Calculated properties

According to r2SCAN+rVV10, triclinic C₁₄H₇N₄O₁₂Rb (P-1, no. 2) has a formation energy of -0.4 eV/atom.
At the r2SCAN level, rhombohedral MgRh₂SnO₆ (R3, no. 146) shows an ab-plane effective electron mass of 1.4 m0 and an electron effective mass me* along the c direction of 2.5 m0.
According to r2SCAN, cubic BaSrYSbO₆ (F-43m, no. 216) has an average Bader volume per Ba atom of 22.5 Å3, an average Bader volume per Sr atom of 18.0 Å3, an average Bader volume per Y atom of 11.6 Å3, an average Bader volume per Sb atom of 8.6 Å3 and an average Bader volume per O atom of 14.3 Å3.
According to r2SCAN, CrPt8Ga2 (C2/m) has an abs(m_spin) on Cr (SOC) of 3.13 Bohr magnetons.
According to r2SCAN+rVV10, Tl2SrCeS4 (P2/m) has an atomic volume of 28 Å^3/atom.
According to r2SCAN+U, triclinic Cu₂NbV₃(PO₄)₆ (P1, no. 1) has a shear modulus G of 47.2 GPa, a Young's modulus of 119 GPa, a Poisson ratio of 0.26, a crystallographic density Dx of 3.41 g/cm3, a modulus of hydrostatic compression of 79.1 GPa and an A^U of 0.51.
At the r2SCAN level, SrMg2In6 (Immm) shows an interband ε2 at 3 eV of 16 and an interband ε2 at 5 eV of 2.7.
At the r2SCAN level, monoclinic Cs₂GeH₄ (P2₁/m, no. 11) shows a r²SCAN bandgap excluding SOC of 2.37 eV.
At the r2SCAN level, tetragonal RhCuIn₂ (P4/mmm, no. 123) shows an atomic volume of 16 Å^3/atom.
According to r2SCAN, VMo2Si6 (C222) has a stiffness coefficient c44 of 160 GPa, a stiffness coefficient c55 of 164 GPa and a stiffness coefficient c66 of 177 GPa.
At the r2SCAN shifted to the HSE06 gap level, CaPd3F9 (Cc) shows a refractive index at 12° from [001] at a wavelength of 589 nm of 2.16, a n (E ∥ b, λ = 589 nm) of 2.53 and a refractive index for 589 nm light polarised at an angle of 51° to the a-axis of 2.90.
At the r2SCAN+SOC level, monoclinic K₆H₃ClF₂ (C2/m, no. 12) shows a spin-orbit-induced spin splitting in the valence band of 0.00 meV, an α (VB spin splitting) of 0.00 eV Å, a spin-orbit-induced spin splitting in the conduction band of 0.00 meV and a linear spin-splitting coefficient of the conduction band of 0.00 eV Å.
At the r2SCAN level, ScRh2Al (Fm-3m) shows a formation energy of -1.2 eV/atom.
According to r2SCAN, rhombohedral LuNb₃(PO₄)₆ (R3, no. 146) has an ab-plane effective electron mass of 6.6 m0 and an electron effective mass me* along the c direction of 7.9 m0.
According to r2SCAN, orthorhombic Ti₄Mn₃Co (Pmmm, no. 47) has an atomic volume of 14 Å^3/atom.
At the r2SCAN level, monoclinic Y₄CuBi (P2₁/m, no. 11) shows an average Bader volume per Y atom of 22.5 Å3, an average Bader volume per Cu atom of 34.3 Å3 and an average Bader volume per Bi atom of 46.3 Å3.
At the r2SCAN+rVV10 level, rhombohedral HgTl₂Te (R-3m, no. 166) shows a mean Bader effective charge QB of Hg of -0.09 e, a mean Bader effective charge QB of Tl of 0.39 e and a mean Bader effective charge QB of Te of -0.70 e.
At the r2SCAN level, tetragonal Mn₃Pt₁₂Sn (P4/mmm, no. 123) shows a tin 5p occupation number per atom of 2.5 and a centre of gravity of the occupied Sn 5p states with respect to the Fermi energy of -5.30 eV.
At the r2SCAN+rVV10 level, triclinic C₁₃H₁₄N₄O₅ (P-1, no. 2) shows a me* of 13.00 m0.
According to r2SCAN, monoclinic Rh₂Zn (Cm, no. 8) has a CIELAB lightness of 87, an a* value of 0.00, a yellowness (b*) of 3 and a metric chroma C*ab of 3.
According to r2SCAN, tetragonal MgRuZn₂ (P4/mmm, no. 123) has a Ru atomic magnetic moment μ(Ru) of 0.44 Bohr magnetons.
At the r2SCAN level, hexagonal ErCdGa (P-62m, no. 189) shows a gallium 4p occupation number per atom of 3.0 and a centre of gravity of the occupied Ga 4p states with respect to the Fermi energy of -2.43 eV.
At the r2SCAN+rVV10 level, monoclinic NaTbIn₂Cl₆ (P2₁/c, no. 14) shows an average Bader volume per Na atom of 8.9 Å3, an average Bader volume per Tb atom of 15.3 Å3, an average Bader volume per In atom of 30.3 Å3 and an average Bader volume per Cl atom of 32.4 Å3.
At the r2SCAN level, tetragonal LaNiRhSn₂ (P4/nmm, no. 129) shows a minimum Ni–Sn interatomic distance of 2.53 angstrom, a minimum Rh–Sn interatomic distance of 2.64 angstrom and a minimum La–Sn interatomic distance of 3.37 angstrom.
According to r2SCAN, hexagonal FeB₄ (P6₃/mmc, no. 194) has an optical reflectivity R at 450 nm of 38 %, an optical reflectivity R at 550 nm of 45 %, an optical reflectivity R at 633 nm of 47 % and an optical reflectivity R at 650 nm of 48 %.
At the r2SCAN+U level, trigonal BaMnCr₂O₈ (P-3m1, no. 164) shows a shear modulus G of 24.2 GPa, a Young's modulus of 64.3 GPa, a Poisson ratio of 0.33, a crystallographic density Dx of 3.70 g/cm3, a modulus of hydrostatic compression of 60.8 GPa and an A^U of 0.82.
According to r2SCAN+rVV10, triclinic C₁₈H₂₄N₄O₈S₂ (P-1, no. 2) has a stiffness coefficient c44 of 7.2 GPa, a stiffness coefficient c55 of 10.8 GPa, a stiffness coefficient c66 of 12.1 GPa, a stiffness coefficient c14 of 3.5 GPa, a stiffness coefficient c15 of -9.5 GPa and a stiffness coefficient c16 of -1.2 GPa.
According to r2SCAN, tetragonal RhPt₃Zn₄ (P4/mmm, no. 123) has a CIELAB lightness of 79, an a* value of 1, a yellowness (b*) of 4 and a metric chroma C*ab of 4.
At the r2SCAN+U+rVV10 level, trigonal Rb₆Mn₃Br₁₄ (P3, no. 143) shows a mean Bader effective charge QB of Rb of 0.85 e, a mean Bader effective charge QB of Mn of 1.35 e and a mean Bader effective charge QB of Br of -0.65 e.
According to r2SCAN, tetragonal Y₃MgRu₂ (P4/mmm, no. 123) has a CIELAB lightness of 76, an a* value of 2, a yellowness (b*) of 5 and a metric chroma C*ab of 5.
According to r2SCAN, cubic Sr₂GaTiO₆ (Fm-3m, no. 225) has an interband ε2 at 0.5 eV of 7.1, an interband ε2 at 0.75 eV of 1.9, an interband ε2 at 1 eV of 0.74, an interband ε2 at 1.25 eV of 0.41, an interband ε2 at 1.5 eV of 0.30 and an interband ε2 at 2 eV of 0.31.
According to r2SCAN, triclinic RbPu(AsO₄)₂ (P-1, no. 2) has an effective hole mass along a direction 2 degrees from the crystallographic b axis of 6.2 m0.